Simulation summary

As6 Be5 Sr3 Zn1 in P31m by r2SCANh → calculated lowest direct bandgap 2.01 eV, calculated energy gap including spin-orbit interaction 1.20 eV, density 4.64 g/cc, E<sub>compound</sub> − E<sub>competing</sub> phases 24 meV/atom